Computed values

Formula  System  Method  Result
gaseous c-C3F6  name: hexafluorocyclopropane  ωB97M-V without VV10//ωB97X-D3(BJ)  dipole moment 0.00 D; mean static electronic polarizability 6.06 Å³
Ar–Re pair (neutral atoms, isolated)  lowest electronic state found, positive when Re carries the partial positive charge  scalar-relativistic r2SCAN  dipole moment (1.3 Å apart) 0.41 D; dipole moment (1.4 Å apart) 0.14 D; dipole moment (1.5 Å apart) -0.20 D; dipole moment (1.6 Å apart) -0.56 D; dipole moment (1.8 Å apart) -1.22 D; dipole moment (2 Å apart) -3.61 D
gaseous Fe(OH)(Me-amd)  name: (N,N'-dimethylacetamidinato)(hydroxo)iron  ωB97M-V without VV10//ωB97X-D3(BJ)  dipole moment 3.87 D
Se–La pair (neutral atoms, isolated)  lowest electronic state found, positive when La carries the partial positive charge  scalar-relativistic r2SCAN  dipole moment (0.7 Å apart) 0.43 D; dipole moment (0.8 Å apart) 1.31 D; dipole moment (0.9 Å apart) 2.29 D; dipole moment (1 Å apart) 2.93 D; dipole moment (1.1 Å apart) 1.45 D; dipole moment (1.2 Å apart) 1.13 D